Calculated properties

According to a dielectric-dependent hybrid + SOC, a BaSnO3/Sr0.5Pb0.5Zr0.5Ti0.5O3 heterostructure, (001) orientation, at the in-plane lattice constant of BaSnO3 (remark: this method failed a lab check: barrier for electrons) has a conduction-band offset (Sr0.5Pb0.5Zr0.5Ti0.5O3 minus BaSnO3) of 1.637 eV.
According to r²SCAN, a crystalline V3HfN4 gate electrode on amorphous HfO2, interfacial oxygen 4.5 nm⁻² (remark: a learned potential made the glass) has an electrode work function (WF) after interface cleavage of 5.692 eV.
According to r²SCAN, a crystalline HfMoC2 gate electrode on amorphous HfO2 (remark: a learned potential made the glass; this method failed its lab check) has an eWF of 4.033 eV.
According to r²SCAN+rVV10 with HSE06 band edges, a Cs2O(0001)/Ge2Sb2Te5(0001) junction has a valence-band offset (Cs2O minus Ge2Sb2Te5) of -0.07 eV and a conduction-band offset (Cs2O minus Ge2Sb2Te5) of 1.87 eV.
At the r²SCAN+rVV10 with HSE06 band edges level, CoSi2(110) on Ca3Ti2O7(100) (remark: this method failed a lab check: a barrier's change between two metals on one substrate) shows an electron Schottky barrier of 0.50 eV and a hole Schottky barrier of 3.53 eV.
At the r²SCAN+rVV10 level, the ScAs(100)/AgAuF4(100) interface (remark: this method failed a lab check: work of separation) shows a work of separation of 1.94 J m-2.
According to r²SCAN+rVV10, Pnma TiB(001) on P6/mmm HfB2(10-11) has a work of separation of 3.80 J m-2, a shortest film–substrate distance of 1.81 Å and a work function of TiB minus that of HfB2 of -0.66 eV.
At the r²SCAN+rVV10 level, the HfTe3(10-1)/HfGeTe4(010) interface (remark: this method failed a lab check: work of separation) shows a work of separation of 0.33 J m-2.